Simulation summary

Crystal & Symmetry & Case & Functional & Hole eff. mass (directional harmonic avg.) [m_0] \\
\hline
ordered Hf0.5Ti0.5O2 & P-421m, no. 113 & +0.5% biaxial strain in the (001) plane & LDA & 2.537 \\